| Crystal | System | Functional | Remark | Mean length of the stretching bonds [Å] |
|---|---|---|---|---|
| α-cristobalite SiO2(101) surface with 4.9 single silanol groups per nm² | band of the B-O stretch of OH bonded to B and Hf (mixed with the Si-O stretch of O bonded to B and Si; one mode per cell) at the reacting site after the step B-O-H* + HfCl4 → B-O-HfCl3* + HCl (earlier: BCl3 binds at O-H and loses Cl as HCl, then H2O replaces the grafted group's Cl with OH, releasing HCl (twice)), 1.6 nm² cell | rev-vdW-DF2 | the product may have lower forms | 1.419 |